Computed values

[harmonic transition-state theory on r²SCAN+rVV10//rev-vdW-DF2] reaction Cu(hfac)2* → Cu(CF3C(O)CC(CF3)O)(hfac)* + H* on Al-terminated θ-CuAl2(001) precovered with 1.1 hfac per nm², 1.83 nm² cell, hfac: hexafluoroacetylacetonate (remark: the same calculation in rev-vdW-DF2 missed its lab check on clean surfaces' barriers; the surface itself rearranges; the layer rearranges into a higher form than its reference, and a lower one may exist; may be too fast, as any rise to the separated fragments isn't counted): log10 of the forward rate constant in s⁻¹ (200 °C) = -15.3, log10 of the forward rate constant in s⁻¹ (300 °C) = -10.2, log10 of the forward rate constant in s⁻¹ (400 °C) = -6.6, log10 of the reaction probability per collision from the gas (300 °C, if the layer doesn't block it) = 0.0
[harmonic transition-state theory on RPBE//rev-vdW-DF2] H-transfer step from adsorbed CH3NC(CH3)NCH to the Cu(111) surface, CH3NC(CH3)NCH* → CH3NC(CH3)NC* + H*: log10 of the forward rate constant in s⁻¹ (200 °C) = 6.5, log10 of the forward rate constant in s⁻¹ (300 °C) = 7.8, log10 of the forward rate constant in s⁻¹ (400 °C) = 8.7, log10 of the backward rate constant in s⁻¹ (300 °C, per site at unit coverages) = 6.4
[harmonic transition-state theory on rev-vdW-DF2] reaction TiF* + H* → Ti* + HF* on N/Ti-terminated TiN(100) (remark: this method missed its lab check on barriers; a structure isn't fully relaxed; freeing the products takes more than this barrier; a reactant or product has no intact minimum): log10 of the forward rate constant in s⁻¹ (200 °C, per site at unit coverages) = -9.4, log10 of the forward rate constant in s⁻¹ (300 °C, per site at unit coverages) = -5.4, log10 of the forward rate constant in s⁻¹ (400 °C, per site at unit coverages) = -2.7
[harmonic transition-state theory on rev-vdW-DF2] H-transfer step from adsorbed CHCH2OH to the Ir(111) surface, CHCH2OH* → CCH2OH* + H* (remark: this method missed its lab check on barriers): log10 of the forward rate constant in s⁻¹ (200 °C) = 9.9, log10 of the forward rate constant in s⁻¹ (300 °C) = 10.4, log10 of the forward rate constant in s⁻¹ (400 °C) = 10.8, log10 of the backward rate constant in s⁻¹ (300 °C, per site at unit coverages) = 4.5
[harmonic transition-state theory on rev-vdW-DF2] elementary step *AlBr + *H → *Al + *HBr on the Al-terminated (110) surface of Al3Ta (remark: this method missed its lab check on barriers; the surface itself rearranges; only an estimate, as no saddle converged): log10 of the forward rate constant in s⁻¹ (200 °C, per site at unit coverages) = 2.6, log10 of the forward rate constant in s⁻¹ (300 °C, per site at unit coverages) = 4.7, log10 of the forward rate constant in s⁻¹ (400 °C, per site at unit coverages) = 6.2
[harmonic transition-state theory on optB88-vdW//rev-vdW-DF2] CNH2* ⟶ CNH* + H* dissociation on the mixed Ru/Si-terminated (110) facet of RuSi (CsCl type) (remark: the same calculation in rev-vdW-DF2 missed its lab check on barriers): log10 of the forward rate constant in s⁻¹ (200 °C) = 1.0, log10 of the forward rate constant in s⁻¹ (300 °C) = 3.2, log10 of the forward rate constant in s⁻¹ (400 °C) = 4.7, log10 of the backward rate constant in s⁻¹ (300 °C, per site at unit coverages) = 0.7
[harmonic transition-state theory on optB88-vdW//rev-vdW-DF2] Pt(CH2CHCH)(a) → Pt(a) + CH2CHCH(a) on the Si-terminated PtSi(011) slab (bulk axes b < a < c) (remark: the same calculation in rev-vdW-DF2 missed its lab check on barriers): log10 of the forward rate constant in s⁻¹ (200 °C) = 11.3, log10 of the forward rate constant in s⁻¹ (300 °C) = 11.6, log10 of the forward rate constant in s⁻¹ (400 °C) = 11.8, log10 of the backward rate constant in s⁻¹ (300 °C, per site at unit coverages) = 11.0
[harmonic transition-state theory on RPBE//rev-vdW-DF2] oxygen atom transfer from adsorbed NiO(Me-amd) to the Ni(111) surface leaving adsorbed Ni(Me-amd), Me-amd: N,N'-dimethylacetamidinate: log10 of the forward rate constant in s⁻¹ (200 °C) = 12.0, log10 of the forward rate constant in s⁻¹ (300 °C) = 12.2, log10 of the forward rate constant in s⁻¹ (400 °C) = 12.3, log10 of the backward rate constant in s⁻¹ (300 °C, per site at unit coverages) = 11.5
[harmonic transition-state theory on optB88-vdW//rev-vdW-DF2] the reaction CCHCHCCO* → CCHCHC* + CO* on Rh(211) (remark: the same calculation in rev-vdW-DF2 missed its lab check on barriers): log10 of the forward rate constant in s⁻¹ (200 °C) = 6.9, log10 of the forward rate constant in s⁻¹ (300 °C) = 8.0, log10 of the forward rate constant in s⁻¹ (400 °C) = 8.8, log10 of the backward rate constant in s⁻¹ (300 °C, per site at unit coverages) = -0.9
[harmonic transition-state theory on RPBE//rev-vdW-DF2] CCCH2CH(O)CC* dissociation into CCCH2CHO* and C2* on W(110) (remark: the barrier may be too low, as DFT didn't follow the whole path): log10 of the forward rate constant in s⁻¹ (200 °C) = 8.2, log10 of the forward rate constant in s⁻¹ (300 °C) = 9.2, log10 of the forward rate constant in s⁻¹ (400 °C) = 9.9, log10 of the backward rate constant in s⁻¹ (300 °C, per site at unit coverages) = 5.4
[harmonic transition-state theory on r²SCAN+rVV10//rev-vdW-DF2] Si2Cl6(ads) → SiCl2SiCl3(ads) + Cl(ads) on Si-terminated tetragonal MoSi2(112) (remark: the same calculation in rev-vdW-DF2 missed its lab check on barriers; the saddle is mainly another motion than the bond's breaking): log10 of the forward rate constant in s⁻¹ (200 °C) = 7.4, log10 of the forward rate constant in s⁻¹ (300 °C) = 8.2, log10 of the forward rate constant in s⁻¹ (400 °C) = 8.8, log10 of the backward rate constant in s⁻¹ (300 °C, per site at unit coverages) = -6.2, log10 of the reaction probability per collision from the gas (300 °C) = -3.9
[harmonic transition-state theory on RPBE//rev-vdW-DF2] the reaction CHCHO* → C2H2* + O* on Mo(111): log10 of the forward rate constant in s⁻¹ (200 °C) = 3.4, log10 of the forward rate constant in s⁻¹ (300 °C) = 5.0, log10 of the forward rate constant in s⁻¹ (400 °C) = 6.2, log10 of the backward rate constant in s⁻¹ (300 °C, per site at unit coverages) = -1.7
[harmonic transition-state theory on r²SCAN+rVV10//rev-vdW-DF2] TiSi2(131) surface step SiH2F(ad) → SiHF(ad) + H(ad) (Strukturbericht C54, Si/Ti-terminated, cell edges a < b < c) (remark: the same calculation in rev-vdW-DF2 missed its lab check on barriers): log10 of the forward rate constant in s⁻¹ (200 °C) = 7.6, log10 of the forward rate constant in s⁻¹ (300 °C) = 8.6, log10 of the forward rate constant in s⁻¹ (400 °C) = 9.3, log10 of the backward rate constant in s⁻¹ (300 °C, per site at unit coverages) = 9.2
[harmonic transition-state theory on r²SCAN+rVV10//rev-vdW-DF2] dissociation of adsorbed CH3CH(CH3)NCHCNC(CH3)CH3 into CH3CH(CH3)NCHCNC(CH2)CH3* and H* on Si-terminated NiSi2(111) (remark: the same calculation in rev-vdW-DF2 missed its lab check on barriers): log10 of the forward rate constant in s⁻¹ (200 °C) = 6.6, log10 of the forward rate constant in s⁻¹ (300 °C) = 7.9, log10 of the forward rate constant in s⁻¹ (400 °C) = 8.8, log10 of the backward rate constant in s⁻¹ (300 °C, per site at unit coverages) = 4.1
[harmonic transition-state theory on rev-vdW-DF2] the reaction O2* → 2 O* on Co/Si-terminated CoSi2(110) (remark: this method missed its lab check on barriers; it probably has a faster way to split): log10 of the forward rate constant in s⁻¹ (200 °C) = 12.8, log10 of the forward rate constant in s⁻¹ (300 °C) = 12.9, log10 of the forward rate constant in s⁻¹ (400 °C) = 12.9, log10 of the backward rate constant in s⁻¹ (300 °C, per site at unit coverages) = -24.9, log10 of the reaction probability per collision from the gas (300 °C) = 0.0
[harmonic transition-state theory on optB88-vdW//rev-vdW-DF2] the reaction Ru(PhEt)(chd)* → Ru(chd)* + PhEt* on Ru(0001) precovered with 1.3 PhEt per nm², 1.59 nm² cell, PhEt: ethylbenzene, chd: 1,3-cyclohexadiene (remark: the same calculation in rev-vdW-DF2 missed its lab check on clean surfaces' barriers; the saddle is mainly another motion than the bond's breaking; may be too fast, as any rise to the separated fragments isn't counted): log10 of the forward rate constant in s⁻¹ (200 °C) = 2.5, log10 of the forward rate constant in s⁻¹ (300 °C) = 4.4, log10 of the forward rate constant in s⁻¹ (400 °C) = 5.8
[harmonic transition-state theory on rev-vdW-DF2] the reaction CH3CH* → CH3C* + H* on Si-terminated TaSi2(10-12) (remark: this method missed its lab check on barriers): log10 of the forward rate constant in s⁻¹ (200 °C) = 9.6, log10 of the forward rate constant in s⁻¹ (300 °C) = 10.2, log10 of the forward rate constant in s⁻¹ (400 °C) = 10.6, log10 of the backward rate constant in s⁻¹ (300 °C, per site at unit coverages) = 7.5
[harmonic transition-state theory on rev-vdW-DF2] reaction Ti(N(CH3)2)3(Cp)* → Ti(cyclo[CCHCHCHCH])(N(CH3)2)3* + H* on Al-terminated Al3Ti(110) (remark: this method missed its lab check on barriers): log10 of the forward rate constant in s⁻¹ (200 °C) = 2.7, log10 of the forward rate constant in s⁻¹ (300 °C) = 4.4, log10 of the forward rate constant in s⁻¹ (400 °C) = 5.6, log10 of the backward rate constant in s⁻¹ (300 °C, per site at unit coverages) = 3.5, log10 of the reaction probability per collision from the gas (300 °C) = -6.9
[harmonic transition-state theory on RPBE//rev-vdW-DF2] the reaction Ni(CH3N(CH3)CH2C(CH3)O)* → Ni* + CH3N(CH3)CH2C(CH3)O* on Ni/Si-terminated NiSi(111) (remark: the barrier may be too low, as DFT didn't follow the whole path): log10 of the forward rate constant in s⁻¹ (200 °C) = 4.8, log10 of the forward rate constant in s⁻¹ (300 °C) = 6.3, log10 of the forward rate constant in s⁻¹ (400 °C) = 7.3, log10 of the backward rate constant in s⁻¹ (300 °C, per site at unit coverages) = 5.3
[harmonic transition-state theory on r²SCAN+rVV10//rev-vdW-DF2] reaction of adsorbed Si3H8 with adsorbed I to form adsorbed SiH3SiH2SiH2 and adsorbed HI on the Si-terminated (10-12) facet of NbSi2 (remark: the same calculation in rev-vdW-DF2 missed its lab check on barriers; no saddle was found on the path): log10 of the forward rate constant in s⁻¹ (200 °C, per site at unit coverages) = -2.1, log10 of the forward rate constant in s⁻¹ (300 °C, per site at unit coverages) = 1.0, log10 of the forward rate constant in s⁻¹ (400 °C, per site at unit coverages) = 3.1, log10 of the backward rate constant in s⁻¹ (300 °C, per site at unit coverages) = 9.9
[harmonic transition-state theory on rev-vdW-DF2] the reaction cyclo[CH2CHCHCHCHCH]* → C6H6* + H* on Si-terminated Mo5Si3(110) (remark: this method missed its lab check on barriers): log10 of the forward rate constant in s⁻¹ (200 °C) = 5.3, log10 of the forward rate constant in s⁻¹ (300 °C) = 6.7, log10 of the forward rate constant in s⁻¹ (400 °C) = 7.7, log10 of the backward rate constant in s⁻¹ (300 °C, per site at unit coverages) = 4.5
[harmonic transition-state theory on rev-vdW-DF2] the reaction CHNH2* → CHNH* + H* on Al-terminated γ-TiAl(110) (remark: this method missed its lab check on barriers): log10 of the forward rate constant in s⁻¹ (200 °C) = 4.4, log10 of the forward rate constant in s⁻¹ (300 °C) = 5.9, log10 of the forward rate constant in s⁻¹ (400 °C) = 6.9, log10 of the backward rate constant in s⁻¹ (300 °C, per site at unit coverages) = -1.0
[harmonic transition-state theory on optB88-vdW//rev-vdW-DF2] conversion of MoNCl4* and H* to MoNCl3* and HCl* on the mixed Mo–N termination of β-Mo2N(001) (remark: the same calculation in rev-vdW-DF2 missed its lab check on barriers; the saddle is only one stage's, and another may be higher; DFT didn't follow the whole path; the saddle is mainly another motion than the bond's breaking): log10 of the forward rate constant in s⁻¹ (200 °C, per site at unit coverages) = -13.4, log10 of the forward rate constant in s⁻¹ (300 °C, per site at unit coverages) = -8.7, log10 of the forward rate constant in s⁻¹ (400 °C, per site at unit coverages) = -5.4, log10 of the backward rate constant in s⁻¹ (300 °C, per site at unit coverages) = -1.5
[harmonic transition-state theory on r²SCAN+rVV10//rev-vdW-DF2] the reaction CH3N* → CH3* + N* on Si-terminated Mo3Si(110) (remark: the same calculation in rev-vdW-DF2 missed its lab check on barriers): log10 of the forward rate constant in s⁻¹ (200 °C) = -6.4, log10 of the forward rate constant in s⁻¹ (300 °C) = -2.9, log10 of the forward rate constant in s⁻¹ (400 °C) = -0.5, log10 of the backward rate constant in s⁻¹ (300 °C, per site at unit coverages) = -2.4
[harmonic transition-state theory on rev-vdW-DF2] dissociation of adsorbed AlH(CH3)2Cl into Al(CH3)2Cl* and H* on Al-terminated RuAl(100) (remark: this method missed its lab check on barriers): log10 of the forward rate constant in s⁻¹ (200 °C) = 6.2, log10 of the forward rate constant in s⁻¹ (300 °C) = 7.4, log10 of the forward rate constant in s⁻¹ (400 °C) = 8.2, log10 of the backward rate constant in s⁻¹ (300 °C, per site at unit coverages) = 10.1
[harmonic transition-state theory on r²SCAN+rVV10//rev-vdW-DF2] SiHOH(ads) → SiOH(ads) + H(ads) on Si-terminated tetragonal WSi2(112) (remark: the same calculation in rev-vdW-DF2 missed its lab check on barriers; the barrier may be too low, as DFT didn't follow the whole path): log10 of the forward rate constant in s⁻¹ (200 °C) = 5.8, log10 of the forward rate constant in s⁻¹ (300 °C) = 7.0, log10 of the forward rate constant in s⁻¹ (400 °C) = 7.9, log10 of the backward rate constant in s⁻¹ (300 °C, per site at unit coverages) = 4.7
[harmonic transition-state theory on RPBE//rev-vdW-DF2] CH2CCHCC(a) → CHCCHCC(a) + H(a) on NiAl(110)-Al/Ni: log10 of the forward rate constant in s⁻¹ (200 °C) = 1.7, log10 of the forward rate constant in s⁻¹ (300 °C) = 3.7, log10 of the forward rate constant in s⁻¹ (400 °C) = 5.2, log10 of the backward rate constant in s⁻¹ (300 °C, per site at unit coverages) = 7.8
[harmonic transition-state theory on RPBE//rev-vdW-DF2] CH3CHCH(a) → CH3CCH(a) + H(a) on RhAl(110)-Al/Rh: log10 of the forward rate constant in s⁻¹ (200 °C) = 6.4, log10 of the forward rate constant in s⁻¹ (300 °C) = 7.6, log10 of the forward rate constant in s⁻¹ (400 °C) = 8.4, log10 of the backward rate constant in s⁻¹ (300 °C, per site at unit coverages) = 3.8
[harmonic transition-state theory on RPBE//rev-vdW-DF2] the reaction O3* → O2* + O* on Pt(111) (remark: it probably has a faster way to split): log10 of the forward rate constant in s⁻¹ (200 °C) = 11.2, log10 of the forward rate constant in s⁻¹ (300 °C) = 11.4, log10 of the forward rate constant in s⁻¹ (400 °C) = 11.6, log10 of the backward rate constant in s⁻¹ (300 °C, per site at unit coverages) = 1.0, log10 of the reaction probability per collision from the gas (300 °C) = 0.0
[harmonic transition-state theory on r²SCAN+rVV10//rev-vdW-DF2] reaction Ir(acac)* → Ir* + acac* on Al/Ir-terminated IrAl(110), acac: acetylacetonate (remark: the same calculation in rev-vdW-DF2 missed its lab check on barriers; the saddle is mainly another motion than the bond's breaking): log10 of the forward rate constant in s⁻¹ (200 °C) = -1.0, log10 of the forward rate constant in s⁻¹ (300 °C) = 1.4, log10 of the forward rate constant in s⁻¹ (400 °C) = 3.1, log10 of the backward rate constant in s⁻¹ (300 °C, per site at unit coverages) = 4.0
[harmonic transition-state theory on optB88-vdW//rev-vdW-DF2] the reaction NH2* → NH* + H* on Al/Sc-terminated Al3Sc(111) (remark: the same calculation in rev-vdW-DF2 missed its lab check on barriers): log10 of the forward rate constant in s⁻¹ (200 °C) = 4.2, log10 of the forward rate constant in s⁻¹ (300 °C) = 5.8, log10 of the forward rate constant in s⁻¹ (400 °C) = 6.8, log10 of the backward rate constant in s⁻¹ (300 °C, per site at unit coverages) = -1.0
[harmonic transition-state theory on optB88-vdW//rev-vdW-DF2] SiCl3CH2CHCH2(a) → SiCl2CH2CHCH2(a) + Cl(a) on CoSi(100)-Co/Si (remark: the same calculation in rev-vdW-DF2 missed its lab check on barriers; an adsorbed state has a lower form, perhaps behind a barrier; DFT didn't follow the whole path): log10 of the forward rate constant in s⁻¹ (200 °C) = 8.9, log10 of the forward rate constant in s⁻¹ (300 °C) = 9.4, log10 of the forward rate constant in s⁻¹ (400 °C) = 9.8